Q: What does PBE+D3(BJ) give for S₃SeSn₂ (#26) (-2% uniaxial strain parallel to [010])?
A: The strain-induced change in total energy is 3.297 meV atom⁻¹ and the uniaxial stress (tension positive) is -2.223 GPa.

Task: estimate the DFT-PBE result for BiCuSeTe (#26) (+3% biaxial strain in (100), no Poisson relaxation).
Answer: strain-induced change in total energy 7.690 meV atom⁻¹ and direction-averaged in-plane stress σip (positive for tension) 1.431 GPa

Task: estimate the DFT-PBEsol result for C₂CaK₂O₆ (#166) (biaxially strained by -2% in the (101̄0) plane).
Answer: strain-induced change in total energy 3.921 meV atom⁻¹ and direction-averaged in-plane stress σip (positive for tension) -2.088 GPa

Q: What does DFT-PBEsol give for Mg14CuCoO16 (P4/mmm) (-3% biaxial strain in the (001) plane)?
A: The strain-induced change in total energy is 19.54 meV atom⁻¹ and the direction-averaged in-plane stress σip (positive for tension) is -11.69 GPa.

Task: estimate the PET-OMat-S (machine-learned potential) result for ClTl (#63) (+1% biaxial strain in (100), no Poisson relaxation).
Answer: strain-induced change in total energy 0.512 meV atom⁻¹ and direction-averaged in-plane stress σip (positive for tension) 0.229 GPa

Task: estimate the PET-OMAD-S (machine-learned potential) result for N₄PSc₅ (#12) (-1.5% uniaxial strain parallel to [010]).
Answer: strain-induced change in total energy 2.229 meV atom⁻¹ and uniaxial stress (tension positive) -3.878 GPa

Task: estimate the PBE+D3(BJ) result for MgO₂Zn (#31) (biaxially strained by -1% in the (001) plane).
Answer: strain-induced change in total energy 0.746 meV atom⁻¹ and direction-averaged in-plane stress σip (positive for tension) -0.976 GPa

Task: estimate the MACE-MPA-0 (machine-learned potential) result for Al₂NbO₈Ta (#8) (biaxially strained by -2% in the (010) plane).
Answer: strain-induced change in total energy 10.21 meV atom⁻¹ and direction-averaged in-plane stress σip (positive for tension) -6.933 GPa

Task: estimate the rigid-ion Morse (force field) result for O₆Sr₂TiZr (#87) (applied [100]–[001] shear of +5.4%).
Answer: strain-induced change in total energy 11.01 meV atom⁻¹ and shearing stress (τ) 5.045 GPa

Task: estimate the MACE-MPA-0 (machine-learned potential) result for Mo10Ge3Si3 (Fmm2) (-0.8% uniaxial strain along [100]).
Answer: strain-induced change in total energy 0.777 meV atom⁻¹ and uniaxial stress (tension positive) -2.170 GPa

Q: What does AM05 give for cubic Br₃CsPb (#221) (biaxially strained by +1% in the (111) plane)?
A: The strain-induced change in total energy is 0.476 meV atom⁻¹ and the direction-averaged in-plane stress σip (positive for tension) is 0.199 GPa.

Task: estimate the AM05 result for ClCs (#221) (biaxially strained by -4.5% in the (110) plane).
Answer: strain-induced change in total energy 17.43 meV atom⁻¹ and direction-averaged in-plane stress σip (positive for tension) -2.027 GPa